DFT results

* pristine CoSi2(111) terminated by a complete Si–Co–Si triple layer, Cl atom (bonded to Ta, and to Si of the surface; one of 2 alike) of intact adsorbed TaCl5, coverage = 0.91/nm2: RPBE ΔSCF on r2SCAN+rVV10 geometries (remark: its lab check passed, but had no case like this; at best metastable, as a reacted form is lower) binding energy Eb of the chlorine 2p3/2 level with respect to the Fermi energy after calibration to one experimental line 198.95 eV
* gas-phase dissociative ionization e⁻ + ZnCl2(NMe3) → ZnCl(NMe3)⁺ + Cl + 2 e⁻: B2GP-PLYP-D3(BJ)//ωB97X-D3(BJ) (remark: not checked against measurements) minimum energy thermochemically required for the reaction at 0 K 10.34 eV
* amorphous InGaZnO4 of low density (4.75 g/cm³), O atom (bonded to 1 In, 1 Ga and 1 Zn at 1.85 to 2.09 Å), defect-free, quenched sample 6: r2SCAN with semicore states (remark: such values missed their lab check; a learned potential made the glass; the sign means little, as η is near 1) ¹⁷O quadrupole coupling constant (C_Q) -4.02 MHz
* Si(110), with one H on each top Si atom versus amorphous SiO2 with 4.1 OH per nm², initial uptake of BCl3 with no inhibitor, precursor at 10 Pa: transition-state theory on optB88-vdW//r2SCAN+rVV10 (no better than guessing on published processes) (remark: r2SCAN+rVV10 missed its lab check on sticking probabilities; first steps on ideal surfaces, not a film's selectivity; one patch of a glass that a learned potential made; the limits are for a further step that takes 1 s or no time; the slab has a lower form; this approach missed its lab check on selectivity) lower limit of log10 of the uptake rate on H-terminated Si(110) over that on SiO2 (400 °C) -15.0, lower limit of log10 of the uptake rate on H-terminated Si(110) over that on SiO2 (500 °C) -13.0, lower limit of log10 of the uptake rate on H-terminated Si(110) over that on SiO2 (600 °C) -11.5, upper limit of log10 of the uptake rate on H-terminated Si(110) over that on SiO2 (400 °C) -8.2, upper limit of log10 of the uptake rate on H-terminated Si(110) over that on SiO2 (500 °C) -7.1, upper limit of log10 of the uptake rate on H-terminated Si(110) over that on SiO2 (600 °C) -6.2
* 5-layer stack of GaS in AbbA CaaC AbbA CaaC AbbA stacking, stacking order: bottom → top, anions: uppercase: rev-vdW-DF2 with spin-orbit coupling (remark: not checked against measurements) highest valence-band energy minus the top-side vacuum energy, at 0.03 of the way from the Γ point to the K point -5.878 eV, VBM weight on layer 1 from the bottom 9 %, VBM weight on layer 2 from the bottom 25 %, VBM weight on layer 3 from the bottom 33 %, VBM weight on layer 4 from the bottom 25 %, VBM weight on layer 5 from the bottom 9 %
* process e⁻ + AlCl2(NiPr2) → AlCl2⁻ + NiPr2 (DEA, gas phase): r2SCAN-D4//ωB97X-D3(BJ) (remark: not checked against measurements) minimum energy thermochemically required for the reaction at 0 K 1.52 eV
* hexagonal SiC (P63mc, #186), bismuth occupying the silicon site at a fault with the (4,1) stacking sequence on the (0001) plane, 4H, Zhdanov symbol read toward the Si-face, q = +1, referenced to its hexagonal site in bulk on the low-energy side of the polar stacking fault: r2SCAN (VASP) (remark: not checked against measurements; uncertain by about 0.005 eV from the potential step across the fault) site energy at 0.3 Å from the fault center toward the cation face (cubic stacking) 0.145 eV, relative defect energy ΔE at a cubic (k) site 2.2 Å from the fault mid-plane towards the anion-polar face 0.070 eV, segregation energy in a hexagonally stacked layer 2.8 Å from the fault centre towards the cation face 0.140 eV, relative defect energy ΔE at a cubic (k) site 4.7 Å from the fault mid-plane towards the anion-polar face 0.075 eV, relative defect energy ΔE at a cubic (k) site 9.8 Å from the fault mid-plane towards the anion-polar face 0.087 eV
* dissociation of adsorbed CNH into CN* and H* on Al-terminated θ-CuAl2(001): rev-vdW-DF2 (remark: not checked against measurements; the surface itself rearranges) reaction energy at infinite separation of the adsorbed species 0.15 eV
* hexagonal ZrPtAl (P-62m, #189), geometry optimized at the r²SCAN level: r2SCAN meta-GGA (ρ₀λ)_a, constant mean free path 28.9 ×10⁻¹⁶ Ω m², product of bulk resistivity and electron mean free path for current along c, with constant mean free path 9.37 ×10⁻¹⁶ Ω m², ρ0λ from the directionally averaged conductivity in the constant-mean-free-path approximation 17.1 ×10⁻¹⁶ Ω m²
* gas-phase reaction Zr(OH)3 → Zr(OH)2 + OH: a collision-limit estimate on ωB97M(2)//PBE0-D3(BJ) (remark: not checked against measurements; a ground state's spin is unsure) log10 of the upper-bound first-order rate constant (s⁻¹) in the high-pressure limit at 200 °C -45.3, log10 of the upper-bound first-order rate constant (s⁻¹) in the high-pressure limit at 300 °C -34.5, log10 of the upper-bound first-order rate constant (s⁻¹) in the high-pressure limit at 400 °C -27.0
* amorphous Ta2O5 surface with an OH density of 4.7 nm⁻², reaction O-H* + MoOF4 → O-MoOF3* + HF, lateral cell area 1.27 nm², under 10 Pa of gas: transition-state theory on ωB97M-V//r2SCAN+rVV10 (remark: r2SCAN+rVV10 missed its lab check on sticking probabilities; a lower path may exist; a proton moves first, over the path's highest saddle; includes a surface proton's move; one patch of a glass that a learned potential made; the slab has a lower form; with estimated vibrations) activation energy for reaction out of the adsorbed state from the Arrhenius equation at 250 °C 0.44 eV, log10 of the surface reaction rate constant relative to the adsorbed state, k in s⁻¹, T = 250 °C 8.0
* amorphous In-Ga-Zn oxide (In:Ga:Zn = 4:1:1), O atom (bonded to 4 In; to 3 In without the defect; 2.47 Å from the defect) at an O vacancy holding two H (charge 0; as two H on metals; the missing O was bonded to 4 In; nearest metals In at 2.2 Å, In at 2.2 Å, In at 2.2 Å, In at 2.3 Å and In at 3.7 Å): HSE06 on r2SCAN geometries (remark: such values missed their lab check; a learned potential made the glass; includes a lasting rearrangement of the glass) ¹⁷O quadrupole coupling constant (C_Q) 2.81 MHz
* freestanding ZrO2 membrane with (111) faces and 3 cation layers, derived from the polar oIII polymorph (Pca2_1), bare surfaces, in-plane lattice vectors optimized, as-cleaved areas, polar c-axis, faces assigned from the as-cleaved polarization: PBEsol on r2SCAN+rVV10 geometries (remark: not checked against measurements; the film left that phase as it relaxed, and what it became depends on the search) slab energy in excess of the bulk crystal divided by the total area of both surfaces 0.956 J/m^2, ΔE vs. bulk monoclinic (P21/c) 507.5 meV per cation, vacuum level offset ΔE_vac (positive polar face minus negative polar face) 0.00 eV
* isolated neutral P–Y diatomic system, unrestricted formalism, lowest electronic state obtained: scalar-relativistic r2SCAN total spin squared ⟨S²⟩ at an interatomic distance of 0.5 Å 2.01, total spin squared ⟨S²⟩ at an interatomic distance of 0.6 Å 2.01, total spin squared ⟨S²⟩ at an interatomic distance of 0.7 Å 2.01, total spin squared ⟨S²⟩ at an interatomic distance of 0.8 Å 2.01, total spin squared ⟨S²⟩ at an interatomic distance of 0.9 Å 2.01, total spin squared ⟨S²⟩ at an interatomic distance of 1 Å 2.01
* polar o-HfO2 co-doped with cation-site Ta (6.25%) and anion-site N (3.12%), zero stress, one Hf30Ta2O62N2 special quasirandom structure (SQS): HSE06 hybrid DFT (remark: not checked against measurements) lattice constant a 5.243 Å, cell length b 5.024 Å, lattice constant c 5.058 Å
* NH/Mo(111) adsorption system: r2SCAN+rVV10//rev-vdW-DF2 (remark: the same calculation in rev-vdW-DF2 missed its lab check) formation energy relative to NH3(g) and H2(g) -0.93 eV
* zinc-blende ZnSe, (H(i)–H(i)) defect complex, lowest-energy structure taken separately for each charge: DD-r2SCAN (remark: the pair may not be bound; not checked against measurements) relaxation volume in charge state +2 with the Fermi level at the valence band maximum 32.3 Å³, relaxation volume of the defect with charge +2, electron chemical potential at the CBM 54.7 Å³, lowest (most negative or least positive) strain derivative of the formation energy among defect orientations, (001) biaxial tension, charge state +2, Fermi level at the valence band maximum -122 meV/%, biaxial strain coefficient of the defect formation energy ((001) plane, tensile positive), highest value over all orientations, charge state +2, Fermi energy at the valence-band edge -90 meV/%, minimum ∂E_form/∂ε over orientations, uniaxial tension along [110] with lateral relaxation, charge state +2, Fermi level at Ev -80 meV/%, maximum strain derivative of the defect formation energy over orientations, uniaxial tension along [110], charge state +2, Fermi level at the VBM -42 meV/%
* surface reaction CHCHCHCHCHCH_ads → CHCHCHCHCHC_ads + H_ads on single-crystal Co(0001): harmonic transition-state theory on rev-vdW-DF2 (remark: this method missed its lab check on barriers) log10 k_fwd (s⁻¹) at 200 °C 9.4, log10 k_fwd (s⁻¹) at 300 °C 10.1, log10 k_fwd (s⁻¹) at 400 °C 10.6, base-10 logarithm of the per-site reverse rate constant in s⁻¹ at 300 °C and unit coverages 9.1
* first intermediate in the aqueous cleavage of the Si-N bond of SiF3-N(SiH3)2 (a cluster model of silicon nitride) by water (helped by NH4⁺), 3 further explicit waters, etchant at 1 mol/L, associative path; at this point: adduct: B3LYP-D4/C-PCM Si–N(leaving group) distance 1.734 Å, new Si–O bond length 1.734 Å, new bond–leaving group bond angle 123 degrees
* aqueous cleavage of the Si-Si bond of SiH3-SiH3 (a cluster model of silicon) by HF with H3O⁺, microsolvated by 3 additional H2O, c(preassociated etchant) = 1 mol/L, direct path without an adduct: ωB97M-V/C-PCM//B3LYP-D4 (remark: this method missed its lab check; the change with temperature is unreliable) lg(k/s⁻¹) per bond from Eyring theory at 80 °C and c(preassociated etchant) = 1 mol/L -11.5
* ZrB2 (P6/mmm), AlB2-type structure, in shear on (10-10) along [-12-10], other stresses relaxed: r2SCAN meta-GGA (remark: this method missed its lab check) theoretical shear strength at the first true-stress peak 36.0 GPa, theoretical strength as a fraction of the shear modulus (τth/μ) 0.138
* bare Ru(0001), reaction Hf(OiPr)4 → Hf(OiPr)3* + OiPr* (Hf(OiPr)4 = tetraisopropoxohafnium) at a full inhibitor layer of butanethiol (bound by BuSH → C4H9S* + ½ H2; 5.7 per nm²), less one molecule per cell,, 1.57 nm² cell: r2SCAN+rVV10 (remark: not checked against measurements; from a constrained structure, not a true saddle) apparent activation energy relative to the separated reactants 3.19 eV, ETS − EIS, with the adsorbed state as initial state (IS) 4.23 eV, shift of the transition-state energy by the inhibitor, inhibited less uninhibited surface, each at its best site 6.10 eV
* amorphous In-Ga-O with In:Ga = 1:1, In atom (bonded to 6 O; 3.68 Å from the defect) at an O vacancy (charge 0; the missing O was bonded to 2 In and 1 Ga; nearest metals Ga at 1.7 Å, In at 1.9 Å, In at 2.0 Å, Ga at 3.7 Å and In at 3.7 Å): r2SCAN meta-GGA (remark: not checked against measurements; a learned potential made the glass; the structure isn't a minimum in HSE06; with the core hole its sign may differ) In 1s binding energy shift without final-state effects, relative to the In average in the defect-free film -0.07 eV, initial-state ΔBE(In 1s) vs. the same atom without the defect 0.02 eV
* Fe (Im-3m), Si on Fe's site at the 1/2⟨111⟩ edge dislocation, Burgers vector 1/2⟨111⟩, line along ⟨112⟩, glide plane (110), one defect per 7.0 Å of line: RPBE shortest interatomic distance to Si in the bulk crystal 2.48 Å, Löwdin partial charge of Si in bulk material -0.70 e
* the gas-phase ligand exchange CuCl + SiH3N(CH3)2 → Cu(N(CH3)2) + SiH3Cl: PBE0-D3(BJ)//ωB97X-D3(BJ) (remark: not checked against measurements) 298 K reaction enthalpy 104.0 kJ/mol
* V_OH defect (one H inside an O vacancy) in a-In-Ga-Zn-O with In:Ga:Zn = 1:1:4, H bound to Zn/In at 1.64/2.13 Å, q = 0, no O closer to H than the one at 2.60 Å: r2SCAN meta-GGA (remark: a learned potential made the glass) net Bader charge of H -0.40 e
* isolated neutral Cr–Rb diatomic system, energies in the center-of-mass system, classical scattering by the repulsive branch of the lowest state identified: scalar-relativistic PBE0 (remark: not checked against measurements) diffusion cross section at 100 eV 4.03 Å², diffusion cross section at 300 eV 2.45 Å², diffusion cross section at 1000 eV 1.30 Å², diffusion cross section at 3000 eV 0.638 Å²
* bare NiAl(110) surface, Cl atom (bonded to Al and 2 Ni of the surface) of reacted GeCl4 (split into Cl3Ge (on Al and Ni) and Cl (on Al and Ni)), coverage = 1.08/nm2: RPBE ΔSCF on r2SCAN+rVV10 geometries (remark: not checked against measurements; other products may be lower) chemical shift of the chlorine 2p3/2 binding energy relative to chlorine bonded to germanium in GeCl4 vapour, corrected by adding the work function of the adsorbate-free surface -2.89 eV
* α-quartz SiO2, (F(O)–P(Si)) defect complex, charge 0, C1 symmetry, atom: the defect's P, with 3 O as neighbours: r2SCAN meta-GGA highest local vibrational mode (LVM) frequency with only this atom allowed to move 573 cm-1, Einstein wavenumber along the intermediate principal axis (all other atoms fixed) 538 cm-1, lowest principal Einstein frequency of the atom with the rest of the lattice held fixed 526 cm-1
* amorphous In-Ga oxide (In:Ga = 2:1), O atom (bonded to 4 In; 3.13 Å from the defect) at an O vacancy holding two H (charge +2; as one H on metal and a hydroxyl; the missing O was bonded to 4 In; nearest metals In at 2.1 Å, In at 2.2 Å, In at 2.3 Å, In at 2.6 Å and In at 3.6 Å): HSE06 on r2SCAN geometries (remark: such values missed their lab check; a learned potential made the glass) ¹⁷O quadrupole coupling constant (C_Q) 2.39 MHz
* gas-phase reaction SiCpF3 → SiF3 + Cp: a collision-limit estimate on ωB97M(2)//PBE0-D3(BJ) (remark: not checked against measurements) log10 of the upper-bound first-order rate constant (s⁻¹) in the high-pressure limit at 200 °C -18.6, log10 of the upper-bound first-order rate constant (s⁻¹) in the high-pressure limit at 300 °C -11.9, log10 of the upper-bound first-order rate constant (s⁻¹) in the high-pressure limit at 400 °C -7.2
* (2×1)-reconstructed Si(100) carrying one H on every dimer atom, etch step (*Si)2SiCl2 → the surface without it + SiCl2(g) (SiCl2 leaving; once the site has reacted with 1 HCl), surface unit cell of 1.18 nm²: transition-state theory on HSE06-D3(BJ)//r2SCAN+rVV10 (remark: r2SCAN+rVV10 missed its lab check on barriers; a spin crossing wasn't calculated; its electronic state is in doubt; the products lie above the transition state; the saddle may be that of another motion) log10[k(25 °C)/s⁻¹] for crossing the barrier -38.4, log10[k(250 °C)/s⁻¹] for crossing the barrier -15.6, log10[k(600 °C)/s⁻¹] for crossing the barrier -3.4